Computed values

Calculations on a Cr<sub>i</sub> center in Si (charge +1, spin 5/2, about Td symmetry) with r2SCAN on HSE06 geometries yield a summed spin population Σρ(Cr) of 3.73 electrons and a summed spin population Σρ(Si) of 1.27 electrons. With r2SCAN on HSE06 geometries, we obtain for a Cr<sub>Si</sub> center in β-Si<sub>3</sub>N<sub>4</sub> (charge -2, spin 2, about Cs symmetry) a summed spin population Σρ(Cr) of 3.42 electrons, a summed spin population Σρ(N) of 0.37 electrons and a summed spin population Σρ(Si) of 0.21 electrons.